First-principles data

r2SCAN+rVV10 predicts that rhombohedral Ba2YPaO6 in R-3, No. 148 has an energy of formation of -3.70 eV/atom. r2SCAN gives orthorhombic La2Au in Cmcm, No. 63 an energy of formation of -0.59 eV/atom. r2SCAN+rVV10 gives monoclinic HgZn2Cl6 in C2, No. 5 an energy of formation of -1.20 eV/atom. LDA predicts that yavapaiite-type BaSn(PO4)2 has an energy of formation of -2.70 eV/atom. r2SCAN+rVV10 gives orthorhombic LiSrN in Pnma, No. 62 an energy of formation of -0.65 eV/atom. r2SCAN+D4 gives Nb7Se2 in I4/mmm an energy of formation of -0.42 eV/atom. r2SCAN gives monoclinic KPt7(CN)15 in C2, No. 5 an energy of formation of 0.14 eV/atom. r2SCAN predicts that orthorhombic LaRhIr2Ga2 in Cmmm, No. 65 has an energy of formation of -0.80 eV/atom. r2SCAN predicts that Li12Zn3Al3Sn2 in R3m (no spin) has an energy of formation of -0.29 eV/atom. HSE06 predicts that gamma-copper monobromide in F-43m, No. 216 has an energy of formation of -0.51 eV/atom. In experiments on CuBr (F-43m), the formation enthalpy is -0.544 eV/atom (sphalerite, 298 K). r2SCAN+rVV10 gives hexagonal HfAuAl in P6_3/mmc, No. 194 an energy of formation of -0.57 eV/atom. r2SCAN predicts that tetragonal YbRu2As2 in I4/mmm, No. 139 has an energy of formation of -0.76 eV/atom. r2SCAN gives orthorhombic AgBiSbAs5P8 in Pnma, No. 62 an energy of formation of 0.00 eV/atom. r2SCAN+rVV10 gives Ca6BiAsN2 in P4/mmm an energy of formation of -1.28 eV/atom. r2SCAN+rVV10 predicts that triclinic NaSrAsTe3 in P1, No. 1 has an energy of formation of -0.92 eV/atom. r2SCAN+U gives cubic Cs2MnVI6 in Fm-3m, No. 225 an energy of formation of -1.17 eV/atom. r2SCAN gives orthorhombic MgRhB4 in Cmmm, No. 65 an energy of formation of -0.25 eV/atom. r2SCAN gives RbCaTaO4 in R-3 an energy of formation of -2.96 eV/atom. r2SCAN gives orthorhombic RuIrInSn3 in Pmm2, No. 25 an energy of formation of -0.15 eV/atom. r2SCAN predicts that triclinic Na6Nb3SbO4(PO4)6 in P1, No. 1 has an energy of formation of -2.44 eV/atom. r2SCAN gives orthorhombic Sc2Mo3Sn4 in Immm, No. 71 an energy of formation of -0.15 eV/atom. r2SCAN predicts that tetragonal K2Zr2CBi2 in I4/mmm, No. 139 has an energy of formation of -0.53 eV/atom. r2SCAN+rVV10 predicts that trigonal Pb2Bi2Te5 in P-3m1, No. 164 has an energy of formation of -0.30 eV/atom. As measured, Pb2Bi2Te5 (P-3m1) has a formation enthalpy of -0.259 eV/atom. r2SCAN predicts that tetragonal LiIrSb in P4/nmm, No. 129 has an energy of formation of -0.48 eV/atom. r2SCAN gives hexagonal RhBO3 in P6_3/m, No. 176 an energy of formation of -1.59 eV/atom. r2SCAN predicts that tetragonal sodium orthogermanate in I-4, No. 82 has an energy of formation of -1.74 eV/atom. r2SCAN gives tetragonal Pd9Hg2Pb in I4mm, No. 107 an energy of formation of -0.20 eV/atom. r2SCAN predicts that triclinic Sr3CaSi2S8 in P1, No. 1 has an energy of formation of -1.80 eV/atom. r2SCAN predicts that orthorhombic SrPdAg4 in Cmmm, No. 65 has an energy of formation of -0.27 eV/atom. r2SCAN gives orthorhombic SrCaZr2O6 in Pmc2_1, No. 26 an energy of formation of -3.58 eV/atom. r2SCAN predicts that tetragonal Y2InGe2 in P4/mbm, No. 127 has an energy of formation of -0.81 eV/atom. r2SCAN predicts that monoclinic lithium metastannate has an energy of formation of -2.06 eV/atom.